SnH2Br⁺ + H + 2e⁻ channel in electron ionization of gaseous SnH3Br | CCSD(T)//ωB97X-D3(BJ) (remark: not checked against measurements) | thermochemical reaction threshold ΔE(0 K) 10.87 eV
the gas-phase dissociative electron attachment e⁻ + PdCp(OH) → PdCp⁻ (rearranged) + OH | ωB97M-V//ωB97X-D3(BJ) (remark: not checked against measurements; a ground state's spin is unsure) | thermochemical reaction threshold ΔE(0 K) 1.30 eV
the gas-phase dissociative electron attachment e⁻ + GeCl2(OEt) → GeCl2 + OEt⁻ | r²SCAN-D4//ωB97X-D3(BJ) (remark: not checked against measurements) | thermochemical reaction threshold ΔE(0 K) 0.20 eV
dipolar dissociation (DD) channel e⁻ + CF3OCF=CF2 → F⁻ + [CF3OCCF2]⁺ + e⁻ (gas phase), parent molecule: perfluoro(methyl vinyl ether) | PBE0-D3(BJ)//ωB97X-D3(BJ) (remark: not checked against measurements) | thermochemical reaction threshold ΔE(0 K) 10.87 eV
dissociation of an isolated CrOF4 molecule into CrF4 and O⁻ upon capture of a free electron | r²SCAN-D4//ωB97X-D3(BJ) (remark: not checked against measurements; the double hybrid and the other functionals disagree) | thermochemical reaction threshold ΔE(0 K) 1.19 eV
fragmentation of an isolated RuH(CO) molecule into RuH⁻ and CO upon electron attachment | ωB97M-V//ωB97X-D3(BJ) (remark: not checked against measurements; spin-contaminated) | thermochemical reaction threshold ΔE(0 K) 1.30 eV
electron-impact ion-pair formation from gas-phase TaOCl2 giving TaCl2⁺ and O⁻ | r²SCAN-D4//ωB97X-D3(BJ) (remark: not checked against measurements) | thermochemical reaction threshold ΔE(0 K) 14.44 eV
electron-impact ion-pair formation from gas-phase WO2(OH) giving WO(OH)⁺ and O⁻ | B2GP-PLYP-D3(BJ)//ωB97X-D3(BJ) (remark: not checked against measurements) | thermochemical reaction threshold ΔE(0 K) 13.97 eV
gas-phase ion-pair formation e⁻ + StBu → tBu⁺ + S⁻ + e⁻, parent molecule: tert-butanethiyl radical | ωB97M-V//ωB97X-D3(BJ) (remark: not checked against measurements) | thermochemical reaction threshold ΔE(0 K) 7.47 eV
the gas-phase dissociative ionization e⁻ + COF2 → FCO + F⁺ + 2 e⁻ | ωB97M-V//ωB97X-D3(BJ) (remark: not checked against measurements) | thermochemical reaction threshold ΔE(0 K) 22.68 eV
BH⁺ + H + 2e⁻ channel in electron ionization of gaseous BH2 | PBE0-D3(BJ)//ωB97X-D3(BJ) (remark: not checked against measurements) | thermochemical reaction threshold ΔE(0 K) 13.25 eV
the gas-phase ion-pair formation e⁻ + C4H2 → C2H⁺ + C2H⁻ + e⁻, parent molecule: butadiyne | B2GP-PLYP-D3(BJ)//ωB97X-D3(BJ) (remark: not checked against measurements) | thermochemical reaction threshold ΔE(0 K) 15.70 eV
gas-phase electron-impact dissociative ionization P(OH)2 + e⁻ → OH⁺ + P(OH) + 2e⁻ | CCSD(T)//ωB97X-D3(BJ) (remark: not checked against measurements) | thermochemical reaction threshold ΔE(0 K) 16.95 eV
the gas-phase ion-pair formation e⁻ + TiCpH3 → TiH3⁺ (rearranged) + Cp⁻ + e⁻ | ωB97M-V//ωB97X-D3(BJ) (remark: not checked against measurements; unsure, as CCSD(T) disagrees) | thermochemical reaction threshold ΔE(0 K) 9.09 eV
gas-phase EI fragmentation pathway BrNO + e⁻ → NBr + O⁺ + 2e⁻ | CCSD(T)//ωB97X-D3(BJ) (remark: not checked against measurements) | thermochemical reaction threshold ΔE(0 K) 18.93 eV
gas-phase ion-pair formation e⁻ + Ir(CNMe) → Ir⁺ + CNMe⁻ (as loosely held pieces) + e⁻, CNMe: methyl isocyanide | PBE0-D3(BJ)//ωB97X-D3(BJ) (remark: not checked against measurements; a ground state's spin is unsure) | thermochemical reaction threshold ΔE(0 K) 12.02 eV